Simulation summary

PrC12Br2 in Immm by r2SCAN+rVV10 -> crystallographic density Dx 3.50 g/cm3, energy above the lowest-energy combination of other phases 75 meV per atom, density of states at the Fermi level 0.15 per eV per atom
PdSr4O5 in I4/m by r²SCAN -> crystallographic density Dx 5.61 g/cm3, energy above the lowest-energy combination of other phases 173 meV per atom, cohesion energy 4.94 eV atom⁻¹
HoOI in P4/nmm by r²SCAN -> crystallographic density Dx 7.04 g/cm3, energy above the lowest-energy combination of other phases -126 meV per atom
AlGaTe2 in P63mc by r2SCAN+rVV10 -> crystallographic density Dx 4.76 g/cm3, energy above the lowest-energy combination of other phases 2 meV per atom, cohesion energy 3.38 eV atom⁻¹
ZnI2 in P1 by r2SCAN+rVV10 -> crystallographic density Dx 4.91 g/cm3, cohesion energy 2.17 eV atom⁻¹ [experiment: ZnI2 (I41/acd): density 4.73 g/cm³ (298 K), cohesive energy 128.4 kcal/mol, or 1.856 eV per atom (298 K)]
AuPt4IrNi26Ge30BAs in Pm by r²SCAN -> crystallographic density Dx 9.32 g/cm3, energy above the lowest-energy combination of other phases 35 meV per atom, cohesion energy 4.63 eV atom⁻¹, density of states at the Fermi level 0.28 per eV per atom
Y2CF2 in P-3m1 by r²SCAN -> crystallographic density Dx 5.15 g/cm3, cohesion energy 6.23 eV atom⁻¹
Hg2OCl in P2/c by r2SCAN+rVV10 -> crystallographic density Dx 8.84 g/cm3, energy above the lowest-energy combination of other phases 140 meV per atom, cohesion energy 1.87 eV atom⁻¹ [experiment: Hg2OCl (terlinguaite, C2/c): density 9.31 g/cm³ (X-ray)]
Bi3LuO6 in P21/m by r2SCAN+U -> crystallographic density Dx 8.89 g/cm3, energy above the lowest-energy combination of other phases 79 meV per atom
MoHg10LiSe4S8 in P1 by r2SCAN+rVV10 -> crystallographic density Dx 7.12 g/cm3, energy above the lowest-energy combination of other phases 149 meV per atom, cohesion energy 2.37 eV atom⁻¹, density of states at the Fermi level 0.13 per eV per atom
Co3Si in Cmcm by r²SCAN -> crystallographic density Dx 8.11 g/cm3, energy above the lowest-energy combination of other phases 11 meV per atom, cohesion energy 4.94 eV atom⁻¹, density of states at the Fermi level 0.47 per eV per atom
Ti3GaTl9O12 in Pm by r²SCAN -> crystallographic density Dx 7.70 g/cm3, cohesion energy 4.59 eV atom⁻¹
Sb4(AsN2)(N3)11 in P1 by r2SCAN+rVV10 -> crystallographic density Dx 2.99 g/cm3, energy above the lowest-energy combination of other phases 630 meV per atom, cohesion energy 3.95 eV atom⁻¹
V2TiLiF15 in R3c by r2SCAN+U+rVV10 -> crystallographic density Dx 3.21 g/cm3, energy above the lowest-energy combination of other phases 38 meV per atom
Heusler AlHfCu2 by r²SCAN -> crystallographic density Dx 9.45 g/cm3, energy above the lowest-energy combination of other phases 14 meV per atom, cohesion energy 4.79 eV atom⁻¹, density of states at the Fermi level 0.28 per eV per atom
ZnSe in P-3m1 by r2SCAN+rVV10 -> crystallographic density Dx 3.59 g/cm3, energy above the lowest-energy combination of other phases 231 meV per atom, cohesion energy 2.79 eV atom⁻¹ [experiment: ZnSe (F-43m): density 5.26 g/cm³ (theoretical density), cohesive energy 125 kcal/mol]
spinel In2MgO4 by r²SCAN -> crystallographic density Dx 5.90 g/cm3, energy above the lowest-energy combination of other phases 39 meV per atom, cohesion energy 4.69 eV atom⁻¹
La3SbS6 in P63 by r²SCAN -> crystallographic density Dx 4.36 g/cm3, energy above the lowest-energy combination of other phases 33 meV per atom, cohesion energy 5.13 eV atom⁻¹
Sc2Sr2O5 in R-3m by r2SCAN+rVV10 -> crystallographic density Dx 4.75 g/cm3, cohesion energy 6.30 eV atom⁻¹
LiBi3O3SIF in P21/m by r2SCAN+rVV10 -> crystallographic density Dx 7.71 g/cm3, energy above the lowest-energy combination of other phases 49 meV per atom, cohesion energy 3.80 eV atom⁻¹
KSn2Sb2 in R-3m by r2SCAN+rVV10 -> crystallographic density Dx 5.20 g/cm3, energy above the lowest-energy combination of other phases 24 meV per atom, density of states at the Fermi level 0.47 per eV per atom
Mo3As in I-42m by r²SCAN -> crystallographic density Dx 9.80 g/cm3, energy above the lowest-energy combination of other phases 143 meV per atom, cohesion energy 4.96 eV atom⁻¹, density of states at the Fermi level 0.79 per eV per atom
CuO in P42/mmc by r²SCAN -> crystallographic density Dx 6.14 g/cm3, energy above the lowest-energy combination of other phases 9 meV per atom, cohesion energy 4.13 eV atom⁻¹ [experiment: CuO (C2/c): density 6.45 g/cm³ (298 K), cohesive energy 744.8 kJ/mol (standard enthalpy of atomisation at 298 K)]
Ga2InAsSe3 in Pmm2 by r2SCAN+rVV10 -> crystallographic density Dx 5.19 g/cm3, energy above the lowest-energy combination of other phases 47 meV per atom, cohesion energy 3.41 eV atom⁻¹
VZnO3F in Pmn21 by r2SCAN+rVV10 -> crystallographic density Dx 4.90 g/cm3, energy above the lowest-energy combination of other phases 61 meV per atom, cohesion energy 5.05 eV atom⁻¹
Zn3AsTe2 in Cmc21 by r2SCAN+rVV10 -> crystallographic density Dx 5.66 g/cm3, energy above the lowest-energy combination of other phases 105 meV per atom, cohesion energy 2.50 eV atom⁻¹, density of states at the Fermi level 0.42 per eV per atom
SnTi3Mn2O12 in C2/m by r2SCAN+U -> crystallographic density Dx 4.87 g/cm3, energy above the lowest-energy combination of other phases 463 meV per atom
CaMn2O4 in Fdd2 by r2SCAN+U -> crystallographic density Dx 4.26 g/cm3, energy above the lowest-energy combination of other phases 44 meV per atom [experiment: CaMn2O4 (marokite, Pbcm): density 4.63 g/cm³ (calculated from X-ray cell)]
HfLuBa2HO5 in Pmc21 by r²SCAN -> crystallographic density Dx 7.77 g/cm3, energy above the lowest-energy combination of other phases 5 meV per atom, cohesion energy 6.29 eV atom⁻¹
Al24SnGe4TcO48 in C2/m by r²SCAN -> crystallographic density Dx 4.06 g/cm3, energy above the lowest-energy combination of other phases 26 meV per atom, cohesion energy 6.11 eV atom⁻¹
Mg6PbSe8 in Fm-3m by r2SCAN+rVV10 -> crystallographic density Dx 4.97 g/cm3, cohesion energy 3.56 eV atom⁻¹, density of states at the Fermi level 0.057 per eV per atom
Mn5O8 in C2/m by r²SCAN -> crystallographic density Dx 5.00 g/cm3, energy above the lowest-energy combination of other phases -9 meV per atom, cohesion energy 5.06 eV atom⁻¹ [experiment: density 4.85 g/cm³ (monoclinic, 293 K)]